First-principles data

| crystal | symmetry | system | method | remark | result |
|---|---|---|---|---|---|
| 4H-silicon carbide | - | defect pair of oxygen at the carbon position and a vacant silicon site (OC–VSi), 4H polytype, charge -1, spin 1/2, on the hexagonal site of C and the quasi-cubic site of Si, about C1 symmetry, nucleus: C with 4 Si at 1.88 to 1.90 Å, 2.92 Å from the atom with the most spin | DD-PBE0 on HSE06 geometries | - | isotropic ¹³C hyperfine coupling a 19.0 MHz; axial ¹³C hyperfine coupling b (A∥ = a + 2b) 3.99 MHz; net spin on the atom (in its Voronoi cell) 0.037 electrons |
| O vacancy in the vicinity of the a-InGaZnO₄/a-SiO₂ interface (model no. 2) | - | 5.4 Å into the amorphous SiO2 from interface 1, total charge 0, reaction: Si-Si + HCl → Si-Cl + H-Si | DFT-HSE06 | one path at one site in one model; may include a change elsewhere in the stack; not checked against measurements | forward barrier 1.77 eV; reverse barrier 1.50 eV; reaction energy (final less initial state) 0.27 eV |
| CuAl₂ (copper dialuminide) | I4/mcm, tetragonal | single Al self-diffusion hop by the vacancy mechanism, jump distance 3.19 Å, fractional displacement (0.18, -0.5, 0) | RPBE | not checked against measurements | energy barrier 0.92 eV |
| gas-phase reaction MgCp(NiPr2) → MgCp + NiPr2 | - | - | a collision-limit estimate on r²SCAN-D4//PBE0-D3(BJ) | not checked against measurements | log10 of an upper bound on the high-pressure rate constant in s⁻¹ (200 °C) -11.5; log10 of an upper bound on the high-pressure rate constant in s⁻¹ (300 °C) -6.2; log10 of an upper bound on the high-pressure rate constant in s⁻¹ (400 °C) -2.5 |
| clean Rh(111) surface | - | Sn atom (bonded to 4 N, and to 2 Rh of the surface) of intact adsorbed Sn(NMe2)4, adsorbed at a surface density of 1.01 × 10¹⁴ per cm² | r²SCAN ΔSCF on r²SCAN+rVV10 geometries | its lab check passed, but had no case like this; partly dissociated, with a bond stretched by over 18%; its calibration, in a metal, may not carry over; at best metastable, as a reacted form is lower | core-level Sn 3d5/2 binding energy (from the Fermi level, calibrated to one measured line) 485.09 eV |
| interstitial O in a stack of amorphous HfO₂ sandwiched between TiN(001) electrodes | - | distance to the outermost electrode plane 1.9 Å, interface 2, sheet density 8.6×10¹³ cm⁻² | LAK | one site in one model; the defect moves or rebonds away from this site | number of Bader electrons that the electrode gains from the defect -0.86; Bader charge of the O atom -1.32 e |
| the gas-phase dissociative ionization e⁻ + SiF2(SMe) → SiF(SMe) + F⁺ + 2 e⁻ | - | - | r²SCAN-D4//ωB97X-D3(BJ) | not checked against measurements | thermochemical threshold energy at 0 K 22.38 eV |
| amorphous 2:2:1 indium-gallium-zinc oxide | - | O atom (bonded to 1 In, 1 Ga and 1 Zn; 3.68 Å from the defect) at interstitial H (charge +1; as a hydroxyl; nearest metals In at 2.6 Å, In at 2.8 Å, In at 2.9 Å, In at 3.0 Å and Ga at 3.1 Å) | LAK on r²SCAN geometries | such values missed their lab check; a learned potential made the glass | quadrupole coupling C_Q of ¹⁷O 4.24 MHz |
| gas-phase reaction Si(GeH3)(NMe2)3 → Si(NMe2)3 + GeH3 | - | - | CCSD(T)//PBE0-D3(BJ) | - | bond dissociation enthalpy at 298 K 315.9 kJ/mol |
| Si–H bond cleavage by aqueous H₃PO₄ in Si(OSiH₃)₃-H (a cluster model of the native oxide on Si) | - | 3 additional explicit water molecules, 1 M etchant, associative mechanism | ωB97M-V/SMD//B3LYP-D4 | this method missed its lab check | Gibbs energy of the reactant complex relative to the separated reactants (25 °C) 36.9 kJ/mol; Gibbs energy of the intermediate relative to the separated reactants (adduct, 25 °C) 68.2 kJ/mol; Gibbs energy of the second transition state relative to the separated reactants (Si-H breaks and H transfer, 25 °C) 113.4 kJ/mol; Gibbs energy of the product complex relative to the separated reactants (25 °C) -66.2 kJ/mol |
| C (carbon) | Fd3̄m, cubic | iridium at a substitutional site (IrC) | DFT-r2SCAN | - | Bader charge of the Ir atom (defect charge +1) 0.66 e; Bader charge of the Ir atom (defect charge 0) 0.57 e; Bader charge of the Ir atom (defect charge -1) 0.51 e |
| N on Se's site in free-standing monolayer InSe | - | - | r²SCAN+rVV10 | not checked against measurements | formation energy when neutral (from N2 gas and solid Se) 2.86 eV |
| bare α-Al2O3(0001) | - | C atom (bonded to 3 H and C; one of 2 alike) of intact adsorbed AlMe2(OiPr), coverage 0.73 per nm² | r²SCAN+rVV10 | at best metastable, as a reacted form is lower | bond length C-H 1.09 Å; bond length C-C 1.52 Å; height above the adsorbate-free surface's top heavy atom 2.9 Å |
| Si (silicon) | - | indium-vacancy complex (InSi–VSi), net charge +1 e | DFT-r2SCAN | such values missed their lab check; one k-point can split like atoms by about 0.3 eV; the frozen core may make Si's shifts 10 to 20% too large | initial-state Si 2p binding-energy shift from the perfect crystal (mean over 4 atoms 2.9 Å from the defect's centre, the lower in value of 2 sorts there) 0.47 eV; initial-state Si 2p binding-energy shift from the perfect crystal (mean over 2 atoms 2.9 Å from the defect's centre, the higher in value of 2 sorts there) 0.58 eV; initial-state Si 2p binding-energy shift from the perfect crystal (mean over 3 atoms 4.0 Å from the defect's centre) 0.17 eV; initial-state Si 2p binding-energy shift from the perfect crystal (mean over 6 atoms 4.8 Å from the defect's centre) 0.30 eV |
| InGaZnO₄ (IGZO) | P2/m, monoclinic | defect pair of silicon at the gallium position and a vacant oxygen site (SiGa–VO), Ga and Zn ordered in rows, charge +1, C1 but nearly Cs symmetry, local vibrational mode: the 3rd highest of 4 | HSE06 at r²SCAN's lattice | its lab check passed, but had no case like this | harmonic wavenumber 867 cm-1 |
| a 2-atom Ti cluster on Ta(110) | - | lowest form found, unreacted with the surface | r²SCAN+rVV10 | this method missed its lab check | binding energy per atom against isolated adatoms (positive if bound) 0.11 eV; energy to detach one atom as an isolated adatom 0.21 eV; energy per atom relative to the bulk metal 0.16 eV; binding energy per atom against free atoms (positive if bound) 4.72 eV |
| bare (110) face of RuAl | - | surface Ru atom (bonded to 6 Al and 4 Ru, and to Al of the adsorbate; level with the adsorbate-free surface's top heavy atom) beside intact adsorbed AlMe2(OiPr), adsorbed at a surface density of 1.00 × 10¹⁴ per cm² | r²SCAN+rVV10 | at best metastable, as a reacted form is lower | shortest bond length Ru-Al 2.55 Å; longest bond length Ru-Al 2.66 Å; shortest bond length Ru-Ru 2.85 Å; longest bond length Ru-Ru 3.11 Å; bond length Ru-Al (to the adsorbate) 2.61 Å |
| MoOCl₃ on Mo(110) with 23.2 preadsorbed B atoms per nm² | - | 1.12 nm² surface supercell | RPBE//rev-vdW-DF2 | the same calculation in rev-vdW-DF2 missed its lab check on clean surfaces | adsorption energy (negative if bound) -1.59 eV |
| Ba₂TiO₄ (barium orthotitanate) | Cmcm, orthorhombic | - | DFT-PBEsol | the same calculation in r2SCAN+rVV10 missed its lab check; functionals disagree over twofold along one direction; functionals give different space groups | static dielectric constant (at 0 K) 99.0 |
| monoclinic hafnium oxide | P2₁/c, monoclinic | ruthenium at the hafnium position (RuHf), M_tot = 3 μ_B at q = +1, M_tot = 2 μ_B at q = 0 | r²SCAN + one-dimensional multiphonon theory with HSE06 coupling | the host also self-traps holes; depends on where the coupling is taken; such values missed their lab check badly, and real capture can be far faster | direct multiphonon capture cross-section at 300 K (hole capture at charge 0) 6.2e-18 cm² |
| w-AlN:Y with Y at 8.33% of cation sites | - | (0001) growth plane, -2% biaxial strain, disorder represented by a single quasi-random Al₄₄Y₄N₄₈ supercell | r²SCAN+rVV10 | not checked against measurements | static permittivity perpendicular to c (at fixed strain) 8.21; static permittivity along c (at fixed strain) 9.79 |
| w-GaN:In with In at 33.3% of cation sites | - | (0001) growth plane, 0% biaxial strain, disorder represented by a single quasi-random Ga₃₂In₁₆N₄₈ supercell | DFT-r2SCAN | not checked against measurements | longitudinal sound speed along c at open circuit 7.16 km/s |
| gaseous tetrakis(ethylmethylamido)titanium (Ti(NEtMe)4) | - | Ti atom (bonded to 4 N), isolated-molecule calculation | HSE06 ΔSCF on r²SCAN+rVV10 geometries | less sure for a transition metal in a compound | core-level Ti 2p3/2 binding-energy shift (relative to Ti bonded to 4 Cl in gaseous TiCl4) -4.50 eV |
| C54 titanium disilicide | - | defect pair of germanium at the silicon position and a vacant silicon site (GeSi–VSi), ground-state configuration along the migration path | DFT-PBEsol | a rival form or path lies close; not checked against measurements | lowest principal value of the elastic dipole (positive if it expands the crystal) -0.1 eV; middle principal value of the elastic dipole (positive if it expands the crystal) 0.5 eV; highest principal value of the elastic dipole (positive if it expands the crystal) 3.2 eV |
| SiH₃SiH₂ adsorbed on the Si-terminated TaSi₂(101̄2) surface pre-covered by 9.2 Cl nm⁻² | - | 1.53 nm² surface supercell | rev-vdW-DF2 | the surface itself rearranges; the layer rearranges into a higher form than its reference, and a lower one may exist; may include a further rebuilding of the surface; the layer is metastable | shortest bond from adsorbate Si to surface Si 2.37 Å; longest Si-H bond length within the adsorbate 1.50 Å; Si-Si bond length within the adsorbate 2.35 Å |
| rs-AlN with 8.33 cation% Zn and 8.33 cation% Si | - | fully relaxed Al₄₀Zn₄Si₄N₄₈ supercell, one special quasi-random structure | HSE06 on r²SCAN+rVV10 geometries | this method missed its lab check | calculated band gap (counting any defect levels) 4.88 eV |
| the reaction CH2CH* → CH2C* + H* on Si-terminated Mo3Si(110) | - | - | harmonic transition-state theory on r²SCAN+rVV10//rev-vdW-DF2 | the same calculation in rev-vdW-DF2 missed its lab check on barriers | log10 of the forward rate constant in s⁻¹ (200 °C) 6.6; log10 of the forward rate constant in s⁻¹ (300 °C) 7.7; log10 of the forward rate constant in s⁻¹ (400 °C) 8.6; log10 of the backward rate constant in s⁻¹ (300 °C, per site at unit coverages) 9.9 |
| isolated neutral Sr–Nb diatomic system | - | lowest state found, referenced to the free atoms | scalar-relativistic r²SCAN | not checked against measurements | interaction energy (0.3 Å apart) 9646.0 eV; interaction energy (0.35 Å apart) 6452.6 eV; interaction energy (0.4 Å apart) 4548.3 eV; interaction energy (0.45 Å apart) 3291.6 eV; interaction energy (0.5 Å apart) 2349.5 eV; interaction energy (0.6 Å apart) 1285.8 eV |
| an S vacancy near the interface of amorphous Al2O3 on monolayer MoS2 | - | 1.5 Å into the monolayer MoS2 from interface 1, total charge 0, reaction: the S vacancy + H2 → 2 H on its cations | r²SCAN+rVV10 + transition-state theory with a kT/h prefactor | one path at one site in one model; a lower spin state wasn't relaxed; not checked against measurements | log10 of the zero-point-corrected forward rate per second (at 125 °C) 4.3; log10 of the zero-point-corrected forward rate per second (at 400 °C) 8.0; log10 of the zero-point-corrected reverse rate per second (at 125 °C) 1.4; log10 of the zero-point-corrected reverse rate per second (at 400 °C) 6.3 |
| NiAl | Pm-3m | free-standing 1.07 nm thick (111) film, 13 atomic layers, both faces Al-terminated, with 7.1 Cl atoms/nm² adsorbed in an ordered layer on the top face, 300 K, current along [10-1] | PBEsol on rescaled r²SCAN geometries | not checked against measurements | ballistic conductance per width (Fermi level shifted by -0.2 eV) 10.8 G₀/nm; ballistic conductance per width (Fermi level shifted by -0.1 eV) 9.27 G₀/nm; ballistic conductance per width (Fermi level shifted by +0.1 eV) 10.2 G₀/nm; ballistic conductance per width (Fermi level shifted by +0.2 eV) 9.82 G₀/nm |
| fluorinated anatase TiO2(101), with 5.2 terminal F and 5.2 bridging F per nm² | - | surface F atom (bonded to Ti; level with the surface's top heavy atom; one of 6 alike) | r²SCAN+rVV10 | - | bond length F-Ti 1.75 Å |
| Ge(100)-(2×1), with one H on each dimer atom | - | reaction GeH4 → GeH3* + H*, 1.28 nm² cell | optB88-vdW//r²SCAN+rVV10 | r2SCAN+rVV10 missed its lab check on barriers | activation barrier (from the adsorbed state) 1.64 eV; transition-state energy (relative to the separated reactants) 1.38 eV |